Computed values

4H-SiC in P6_3mc, hexagonal, tantalum substitutional on silicon, ground-state structure at each charge state q / r2SCAN (remark: not checked against measurements) / transition level above valence band (+1/0) 2.15 eV / pressure coefficient of the transition level's height above the valence band (+1/0) 7 meV/GPa / pressure coefficient of the transition level's depth below the conduction band (+1/0) -5 meV/GPa